DFT results

InGaZnO₄ (amorphous), O atom (bonded to 1 In, 1 Ga and 1 Zn; 2.80 Å from the defect) at an O vacancy holding two H (charge 0; as two H on metals; the missing O was bonded to 2 In, 1 Ga and 1 Zn; nearest metals In at 2.1 Å, Zn at 2.2 Å, Ga at 2.3 Å, In at 2.6 Å and Zn at 3.0 Å) | DFT-r2SCAN (remark: not checked against measurements; a learned potential made the glass; with the core hole its sign may differ) | initial-state O 1s core-level shift (CLS) from the mean O binding energy in the defect-free film: -0.25 eV | initial-state contribution to the O 1s binding energy shift, referenced to the same atom with no defect present: 0.00 eV